DFT results

fluorite-type Sn2Pt (No. 225) (+3% uniaxial strain along [111], other dimensions held) was studied in GGA-PBE, where its N(E) within ~0.2 eV of EF equals 0.359 states/eV per atom and its average Fermi velocity equals 8.759 10⁵ m/s.
AuAlGa (F-43m) (1 + 1 superlattice) was studied in r²SCAN, where its ν (Hill average) equals 0.371, its longitudinal sound speed in the polycrystalline material equals 4.111 km s⁻¹, its speed of sound (shear waves, polycrystal) equals 1.859 km s⁻¹ and its Debye temperature derived from elastic moduli equals 236.9 K.
ZnBeSe2 (No. 160) (+1% biaxial strain in the (0001) plane) was studied in GGA-PBEsol, where its out-of-plane strain normal to (0001) equals -0.527 %.
Within r²SCAN, MgZnO2 (P4/mmm) (+1.5% shear strain between [001] and [100]) (remark: doubtful) is found to have a hole conductivity effective mass (directional harmonic mean) of 0.765 m₀.